Simulation summary

Q: What does HSE06 give for Cu4 Ga1 Sc1 in F-43m, cubic?
A: The average volume per atom is 14.0 Å³/atom.

Task: estimate the TASK result for Al1 N6 Sc2 Y3 in P3m1, trigonal.
Answer: theoretical direct gap Eg,dir 1.685 eV

Q: What does r2SCAN give for rock-salt SrO in Fm-3m, cubic (applied [001]–[110] shear of +2.4%)?
A: The strain energy per atom is 1.768 meV/atom and the shearing stress (τ) is 1.332 GPa.

Q: What does PBEsol give for Ge1 In2 O1 in R-3m, rhombohedral (remark: doubtful)?
A: The density of states within about 0.2 eV of the Fermi energy is 0.320 states/eV per atom.